DFT results

Q: What does PBE+D3(BJ) give for Ga₂SeS (#187)?
A: The wavenumber of the lowest-lying optical phonon at the Brillouin zone centre (negative if imaginary) is 20.44 cm^-1.

Task: estimate the r2SCAN meta-GGA result for Ti₃Al₃C₅ (#194).
Answer: N(E) within ~0.4 eV of E_F 0.124 states/eV per atom

Q: What does rSCAN give for TiTaMo₆ (#123)?
A: The volume is 15.9 Å^3/atom.

Q: What does DFT (PBE) give for Pt₂GeSi (#123) (external pressure of 8 GPa)?
A: The N(E) within ~0.2 eV of E_F is 0.473 states/eV per atom and the average Fermi velocity is 6.965 10⁵ m/s.

Task: estimate the WC result for InAlO₃ (#12) (under uniaxial strain of +3% in the [001] direction).
Answer: computed band-gap energy 2.22 eV

Task: estimate the LAK result for Ba3SnTi2O9 (P4/mmm).
Answer: computed band-gap energy 2.37 eV

Task: estimate the PBE+D3(BJ) result for CoCuSb₆ (#31) (under uniaxial strain of +1.5% in the [010] direction).
Answer: a-axis length 4.019 angstrom, lattice parameter b 8.358 angstrom, length of lattice vector c 10.73 angstrom, volumetric mass density 7.863 g/cm^3, average nearest-neighbor distance 2.632 angstrom and smallest first-neighbour distance of cobalt 2.596 angstrom

Task: estimate the HSE06@PBE result for YLuO₃ (#156) (ε_biax = +1% in the (112̄0) plane).
Answer: computed minimum direct band gap 5.849 eV